Compound & Space group & System & Functional & Remark & Result \\
\hline
tantalum phosphide (Ta3P5) & Cmcm & +1.5% isotropic strain within the (010) plane & HISS+SOC & - & computed bandgap energy 0.0 eV \\
intermetallic ScAg5 & F-43m & - & SevenNet-0 (machine-learned potential) & - & heat of formation -0.1 eV atom⁻¹ \\
yttrium zirconium tantalum oxide (YZrTaO6) & P42nm & - & HSE06 & - & computed smallest direct gap 4.970 eV \\
SSeTeZn3 & Cm & - & PBEsol & - & computed smallest direct gap 1.062 eV \\
BrClF8Li2 & P-4 & - & LDA & doubtful & orientationally averaged effective hole mass (harmonic average) 5.230 mₑ \\
intermetallic TaSc2Ru3 & P4/mmm & - & PBEsol & - & elastic stiffness coefficient c33 328.9 GPa; elastic stiffness coefficient c44 74.14 GPa; Poisson's ratio from the Hill-averaged bulk and shear moduli 0.289; polycrystalline P-wave velocity 5.572 km/s; transverse wave speed cT in a polycrystalline solid 3.035 km/s; Debye temperature derived from elastic moduli 401.9 K \\
Sn2PbSi & P-6m2 & - & HSE06 & - & DOS within ~0.2 eV of EF 0.142 states/eV per atom \\
lutetium gallium aluminum sulfide (LuGaAl2S6) & R3m & - & MACE-MPA-0+D3(BJ) (machine-learned potential) & - & heat of formation -1.3 eV atom⁻¹ \\
C5CrSi3Ti & P3m1 & -0.5% isotropic strain within the (0001) plane & HSE06 & - & maximum local spin moment 2.100 μB; elastic strain energy 0.838 meV atom⁻¹; half-trace of the in-plane stress tensor (compression negative) -2.430 GPa \\
tantalum niobium vanadium nitride (Ta2Nb2VN5) & P3m1 & - & HSE06 & - & computed bandgap energy 0.0 eV \\
AlGaInN4Sc & Cm & - & optB88-vdW & - & computed bandgap energy 1.8 eV \\
BrCl2In & P1 & - & rVV10 & - & atomic volume 29 Å³/atom \\